Calculated properties

Within r²SCAN ΔSCF on r²SCAN+rVV10 geometries, a C atom (in CO; bonded to O, and to 4 Cu of the surface) of reacted W(CO)6 (split into C5O5W (on Cu) and CO (on Cu)) on bare Cu(100) surface (coverage = 0.99/nm2) (remark: its lab check passed, but had no case like this; other products may be lower) is found to have a C 1s BE (vs. E_F, one-point calibration to experiment) of 285.39 eV.
A C atom (in C7H12HfNO; bonded to 3 H and N; one of 2 alike) of the adsorbed product of the step O-Hf(C5H5)(NMe2)2* + H2O → O-Hf(C5H5)(NMe2)(OH)* + HNMe2 (earlier: HfCp(NMe2)3 binds at O-H and loses NMe2 as HNMe2) on hydroxylated monoclinic HfO2(001), with 7.6 bridging OH per nm² (coverage 0.95 per nm²) was studied in HSE06 ΔSCF on r²SCAN+rVV10 geometries (remark: its lab check passed, but had no case like this; the product may have lower forms), where its E_B(C 1s) (adsorbate-free surface E_vac = 0, calibrated to one experimental line) equals 290.44 eV.
Within HSE06 ΔSCF on r²SCAN+rVV10 geometries, a C atom (in C6H17HfN2S; bonded to 2 H, N and C; one of 2 alike) of the adsorbed product of the step O-Hf(NEtMe)3* + H2S → O-Hf(NEtMe)2(SH)* + HNEtMe (earlier: Hf(NEtMe)4 binds at O-H and loses NEtMe as HNEtMe) on SiO₂(101) (α-cristobalite, single SiOH: 4.9 nm⁻²) (coverage = 0.61/nm2) (remark: its lab check passed, but had no case like this; the product may have lower forms) is found to have an E_B(C 1s) (adsorbate-free surface E_vac = 0, calibrated to one experimental line) of 290.59 eV.
Within RPBE ΔSCF on r²SCAN+rVV10 geometries, a C atom (in C6H14NSi; bonded to H, N and 2 C; one of 2 alike) of reacted SiH3(NiPr2) (split into C6H14NSi (on Ta) and 3 × H (on Ta)) on bare Ta(110) surface (coverage = 0.81/nm2) (remark: its lab check passed, but had no case like this; other products may be lower; a charge-transfer final state, so the main line may lie higher) is found to have a C 1s BE (vs. E_F, one-point calibration to experiment) of 285.37 eV.
Within HSE06 ΔSCF on r²SCAN+rVV10 geometries, a C atom (in a molecule with no bond to the surface; bonded to N and 3 C) of intact adsorbed Ta(NtBu)(NEt2)3 on β-Si₃N₄(0001) surface with 6.0 NH₂ and 6.0 NH groups per nm² (coverage = 0.67/nm2) (remark: its lab check passed, but had no case like this) is found to have an E_B(C 1s) (adsorbate-free surface E_vac = 0, calibrated to one experimental line) of 290.15 eV.
Within PBEsol ΔSCF on r²SCAN+rVV10 geometries, a C atom (in C5O5W; bonded to O and W; C-O 1.15 Å, C-W 1.96 Å) of the adsorbed product of the step W(CO)6 → W(CO)5* + CO on hydroxylated (0001) surface of α-Al₂O₃ with a bridging OH density of 15.3 nm⁻² (coverage = 0.73/nm2) (remark: its lab check passed, but had no case like this; the product may have lower forms) is found to have an E_B(C 1s) (adsorbate-free surface E_vac = 0, calibrated to one experimental line) of 290.73 eV.
A C atom (bonded to 3 H and C; one of 2 alike) of intact adsorbed SiH3(NEt2) on bare Mo(110) (coverage 0.89 per nm²) was studied in r²SCAN ΔSCF on r²SCAN+rVV10 geometries (remark: its lab check passed, but had no case like this; at best metastable, as a reacted form is lower; the hole is probably overscreened in this small cell; a charge-transfer final state, so the main line may lie higher), where its C 1s BE (vs. E_F, one-point calibration to experiment) equals 285.30 eV.
A C atom (in C2H5Ga; bonded to 2 H, C and Ga) of reacted GaEt3 (split into C2H5Ga (on Pt) and 2 × C2H5 (on Pt)) on bare Pt(111) surface (coverage = 0.94/nm2) was studied in RPBE ΔSCF on r²SCAN+rVV10 geometries (remark: its lab check passed, but had no case like this; other products may be lower), where its C 1s BE (vs. E_F, one-point calibration to experiment) equals 283.78 eV.
A C atom (bonded to O and Ru; one of 3 alike) of intact adsorbed tricarbonyl(1,3-cyclohexadiene)ruthenium on hydroxylated monoclinic ZrO₂ (1̄11) facet with 4.5 μ-OH groups per nm² (coverage = 0.75/nm2) was studied in PBEsol ΔSCF on r²SCAN+rVV10 geometries (remark: its lab check passed, but had no case like this), where its E_B(C 1s) (adsorbate-free surface E_vac = 0, calibrated to one experimental line) equals 292.42 eV.
Within PBEsol ΔSCF on r²SCAN+rVV10 geometries, a C atom (in C3H9Si; bonded to 3 H and Si; one of 3 alike) of reacted SiMe3Cl (split into C3H9FSi (with F from the slab, with no bond to the surface) and Cl (on In)) on fluorinated bixbyite In2O3(111), with 3.4 bridging F per nm² (coverage 0.56 per nm²) (remark: its lab check passed, but had no case like this; other products may be lower) is found to have an E_B(C 1s) (adsorbate-free surface E_vac = 0, calibrated to one experimental line) of 289.82 eV.
Within HSE06 ΔSCF on r²SCAN+rVV10 geometries, a C atom (bonded to 3 H and C) of intact adsorbed acetic acid on (0001) surface of AlN with three fluorine atoms for every four outermost aluminum atoms (coverage = 1.00/nm2) (remark: its lab check passed, but had no case like this; the slab has an unscreened polarization field; the slab's own field lowers the top's lines by roughly 0.55 eV against the substrate's; a bond of the surface opens) is found to have an E_B(C 1s) (adsorbate-free surface E_vac = 0, calibrated to one experimental line) of 292.19 eV.
A C atom (in CH3; bonded to 3 H, and to Si of the surface) of reacted InMe3 (split into C2H6BrIn (with Br from the slab, with no bond to the surface) and CH3 (on Si)) on Br-terminated Si(100)-(2×1) (one Br per dimer atom) (coverage = 0.85/nm2) was studied in PBEsol ΔSCF on r²SCAN+rVV10 geometries (remark: its lab check passed, but had no case like this; other products may be lower), where its E_B(C 1s) (adsorbate-free surface E_vac = 0, calibrated to one experimental line) equals 288.52 eV.
A C atom (bonded to 3 H and N; one of 6 alike) of intact adsorbed SiH(NMe2)3 on distorted cubic TaN(100) without adsorbates (coverage = 0.65/nm2) was studied in RPBE ΔSCF on r²SCAN+rVV10 geometries (remark: its lab check passed, but had no case like this; the thin slab distorts; the surface is metastable, as it has a lower form; the slab is probably too thin, so it may be 0.4 eV off; the hole is probably overscreened in this small cell; a charge-transfer final state, so the main line may lie higher), where its C 1s BE (vs. E_F, one-point calibration to experiment) equals 286.99 eV.
Within PBEsol ΔSCF on r²SCAN+rVV10 geometries, a C atom (in C8H21N2Si; bonded to 3 H and C; one of 4 alike) of reacted SiH2(NEt2)2 (split into C8H21N2Si (on Cu and O) and H (on Cu)) on bare Cu2O(111) (coverage 0.81 per nm²) (remark: its lab check passed, but had no case like this; another termination may be more stable; the surface is metastable, as it has a lower form; includes a rearrangement of the slab; other products may be lower) is found to have an E_B(C 1s) (adsorbate-free surface E_vac = 0, calibrated to one experimental line) of 290.49 eV.
Within RPBE ΔSCF on r²SCAN+rVV10 geometries, a C atom (bonded to 2 H, N and C; C-N 1.45 Å, C-C 1.53 Å) of intact adsorbed Hf(NEtMe)4 on clean TiN(100) surface (coverage = 0.56/nm2) (remark: its lab check passed, but had no case like this; the hole is probably overscreened in this small cell; a charge-transfer final state, so the main line may lie higher) is found to have a C 1s BE (vs. E_F, one-point calibration to experiment) of 286.84 eV.
A C atom (bonded to 3 H and C; one of 2 alike) of intact adsorbed AlMe2(OiPr) on clean anatase-TiO₂(101) slab (coverage = 0.86/nm2) was studied in PBEsol ΔSCF on r²SCAN+rVV10 geometries (remark: its lab check passed, but had no case like this), where its E_B(C 1s) (adsorbate-free surface E_vac = 0, calibrated to one experimental line) equals 289.73 eV.